Computed values

unpassivated clean GaN(11-20) surface, neutral Sn atom on Ga's site, 1.14 nm² cell / HSE06-D3(BJ)//r2SCAN+rVV10 (remark: r2SCAN+rVV10 missed its lab check; its electronic state is in doubt; may include the trapping of the dopant's carrier) / E_seg (atomic layer 5 → 1, negative = favorable): -2.09 eV / E_seg (atomic layer 5 → 2, negative = favorable): -0.66 eV / energy of segregation to atomic layer 3 from atomic layer 5 (negative values favor segregation): -0.51 eV / E_seg(5→4) (negative = favourable): -0.17 eV